Simulation summary

1. corundum (alumina), germanium replacing aluminum next to calcium replacing aluminum, ground-state structure at each charge state q: r2SCAN meta-GGA (remark: the supercell may bias an open shell's anisotropy; not checked against measurements) strain derivative of the defect formation energy, dE_f/dε, for biaxial tension in the (001) plane, q = +2, E_F at the VBM -231 meV/%, rate of change of the formation energy with uniaxial-stress tensile strain along [100], q = +2, Fermi energy at the valence band edge, lowest value over orientations -99 meV/%, max ∂E_form/∂ε for [100] uniaxial stress, tension positive, maximum taken over orientations, charge state q = +2, ε_F = VBM -55 meV/%